SCAN predicts that LuHOSe in P21/m, monoclinic has a computed smallest direct gap of 3.165 eV.

HSE06 gives the (100) surface of In2GaAlTe4 in C2 (10.5 Å film) (remark: doubtful: the cells may differ in a second way, such as a distortion that only some of them made, so their differences needn't come from the stated change) a computed smallest direct gap of 0.899 eV.

HSE12 gives an atomically thin sheet of ReTe2 (rhenium ditelluride) in P-1, triclinic (2-layer-thick film) a computed smallest direct gap of 1.585 eV.

HSE12+SOC gives the (010) face of CaWO4 (calcium tungsten oxide) in P2/c, monoclinic (5.8 Å thick) a computed smallest direct gap of 6.542 eV.

HSE06@PBE gives a (001) slab of HgKSe (thickness ≈ 7 Å, indices referred to the ordered cell, Rb substituted for the outermost K) a computed smallest direct gap of 1.752 eV.

HSE06 gives the (101) face of PbCaBa in P4/nmm, tetragonal (8.9 Å thick) (remark: doubtful: the gap is so narrow that the bands may be crossed or inverted) a computed smallest direct gap of 0.308 eV.

r2SCAN predicts that the (110) surface of MgSnBi2 in I-42d (14.2 Å film) has a computed smallest direct gap of 0.512 eV.

r2SCAN predicts that the (11-20) surface of InGaAsSb in P3m1 (8.6 Å film) has a computed smallest direct gap of 1.400 eV.

HISS+SOC gives the (100) face of SnHgTl2Te4 in I-42m, tetragonal (12.6 Å thick) a computed smallest direct gap of 1.135 eV.

r2SCAN+D3(BJ) predicts that Mo4WSe10 in Cm, monoclinic has a computed smallest direct gap of 1.535 eV. Experiment gives Mo0.8W0.2Se2 (alloy, P63/mmc) a smallest direct gap of 1.55 eV (single crystal, 300 K, A exciton transition energy, exciton binding not added, piezoreflectance).

HSEsol gives the (001) face of CoPSe (cobalt phosphoselenide) in P213, cubic (13.8 Å thick) a computed smallest direct gap of 1.119 eV.

HSE06 gives the (001) face of Al2O3 (aluminum oxide) in C2/c, monoclinic (11.6 Å thick) a computed smallest direct gap of 5.464 eV. Measurements on bulk Al2O3 (α, R-3c) find a band gap of 8.8 eV (300 K).